Calculated properties

## barium copper niobium oxide Ba6Cu2Nb5O21 (space group P2/m)
DFT (r2SCAN) results
calculated energy band gap: 0.08 eV

## GeMoO4 (space group P-42_1m)
DFT (r2SCAN) results
mass per unit volume: 6.27 g/cm³
ΔE vs. competing phases: 53 meV per atom
cohesive energy: 5.39 eV atom⁻¹
density of states at the Fermi energy: 0.06 per eV per atom